Q: What does DFT (r2SCAN) give for the (001) surface of In3AsS2 in Pmma?
A: The surface energy is 0.5 J/m².

Task: estimate the DFT (r2SCAN) result for the (113) surface of Rb2AgIn7 in P4mm.
Answer: surface energy 0.5 J/m²

Q: What does DFT (r2SCAN) give for the (100) surface of Fe5Co4Ge in C2/m?
A: The surface energy is 2.3 J/m².

Task: estimate the DFT (r2SCAN) result for the (101) surface of Ga5Ti2Zr in I4/mmm.
Answer: surface energy 1.5 J/m²